Computed values

trigonal ordered Cd<sub>0.5</sub>Zn<sub>0.5</sub>S (P3m1) / PBE / directionally averaged hole effective mass (harmonic mean) 0.419 mₑ
PbZrO3 (P4mm) / r²SCAN / directionally averaged hole effective mass (harmonic mean) 0.592 mₑ
tetragonal OsGa<sub>3</sub> (P4<sub>2</sub>/mnm) / r²SCAN / directionally averaged hole effective mass (harmonic mean) 0.392 mₑ
cubic InF<sub>3</sub> (Pm-3m) / LDA (remark: doubtful) / directionally averaged hole effective mass (harmonic mean) 2.951 mₑ
monoclinic ordered Hf<sub>0.25</sub>Zr<sub>0.5</sub>Ti<sub>0.25</sub>O<sub>2</sub> (P2), [010], [001] shear strain component = +0.75% / PBEsol+U (remark: doubtful) / directionally averaged hole effective mass (harmonic mean) 2.977 mₑ
trigonal ordered Cd<sub>0.75</sub>Zn<sub>0.25</sub>S (P3m1), (0001) in-plane biaxial strain of -1.2% / LDA / directionally averaged hole effective mass (harmonic mean) 0.338 mₑ / E(ε) − E(0) 2.466 meV/atom / direction-averaged in-plane stress σ<sub>ip</sub> (positive for tension) -1.339 GPa
monoclinic SnPtS<sub>4</sub> (P2/m) / PBE+D3(BJ) / directionally averaged hole effective mass (harmonic mean) 0.503 mₑ
orthorhombic ordered SnS<sub>0.5</sub>Se<sub>0.5</sub> (Pmn2<sub>1</sub>), +1% uniaxial deformation along [001] / r²SCAN / directionally averaged hole effective mass (harmonic mean) 0.258 mₑ